Calculated properties

formula	space group	system	method	result
BiAlO4	I41md	-	r2SCAN	net magnetic moment 0.0 μB/atom
NiVO4	C2/c, No. 15	element: Ni	PBEsol+U+V (U and V by linear response)	largest moment of an atom by PBEsol+U+V 1.30 μB
Sc2GeF8	Pm	-	HSE06	calculated least direct gap 5.66 eV
Na3CuZn2As3	P-62m, No. 189	-	r2SCAN+rVV10	formation energy -0.4 eV/atom